Computed values

## Bi2BaS4(130) surface in Cmcm, outermost layer BaS, subsurface 2 S, from the bulk band edges
r2SCAN+rVV10 results
conduction band minimum below the vacuum level: 3.5 eV

## Cd7MgTe8(210) surface in F-43m, outermost layer a half layer of Te, subsurface MgCd3, from the bulk band edges
r2SCAN+rVV10 results
conduction band minimum below the vacuum level: 4.6 eV

## ReOF4(001) surface in C2/c, outermost layer O, subsurface F and ReF2, from the bulk band edges
HSE06 results
conduction band minimum below the vacuum level: 4.9 eV

## double perovskite In2MnNiO6(111) surface, outermost layer 3 O, subsurface O, from the bulk band edges
r2SCAN+U results
conduction band minimum below the vacuum level: 4.8 eV

## Al2SrO4(001) surface in C2, outermost layer Sr, subsurface O, from the bulk band edges
HSE06 results
conduction band minimum below the vacuum level: 1.1 eV

## cubic perovskite NiKF3(210) surface, outermost layer KF, subsurface NiF2, from the bulk band edges
HSE06 results
conduction band minimum below the vacuum level: 0.8 eV

## WRb2O4(001) surface in C2/m, outermost layer 2 O, subsurface W, from the bulk band edges
r²SCAN results
conduction band minimum below the vacuum level: 2.0 eV

## C8H4ClN2OTl in P21/c, (011) surface, ending in N (out of ON) over half a plane of C, TlCl, O, O (out of ON) and C, from the bulk band edges
r2SCAN+rVV10 results
conduction band minimum below the vacuum level: 2.6 eV

## Rh5Ta4Sb5(110) surface in I-4, outermost layer Sb, subsurface Rh, from the bulk band edges
HSE06 results
conduction band minimum below the vacuum level: 3.5 eV

## VInO4-I(010) surface, outermost layer 2 O (out of 6 O), subsurface In, a half layer of V, 4 O (out of 6 O) and In2V2O4, from the bulk band edges
HSE06 results
conduction band minimum below the vacuum level: 3.5 eV

## C2H7N4NaO2(011) surface in Pnma, outermost layer H, subsurface H3N, from the bulk band edges
r2SCAN+rVV10 results
conduction band minimum below the vacuum level: 1.1 eV

## Ru3Nb2Ge2(01-15) surface in R3m, outermost layer Ge, subsurface Ru and Nb, from the bulk band edges
r²SCAN results
conduction band minimum below the vacuum level: 4.3 eV

## Ca2AlTaO6 in P21/c, (001) surface, ending in Ca2O2 over 2 O, from the bulk band edges
HSE06 results
conduction band minimum below the vacuum level: -0.3 eV

## AlCu2BS4(101) surface in I-4, outermost layer Cu, subsurface S, from the bulk band edges
r²SCAN results
conduction band minimum below the vacuum level: 3.2 eV

## C6H8CdN10O4(001) surface in C2/c, outermost layer H, subsurface H, C, a half layer of N, O, CNH, C, 2 N and H, from the bulk band edges
r2SCAN+rVV10 results
conduction band minimum below the vacuum level: 1.2 eV

## cubic perovskite CrLaO3(210) surface, outermost layer a half layer of LaO, subsurface CrO2, from the bulk band edges
HSE06 results
conduction band minimum below the vacuum level: 0.8 eV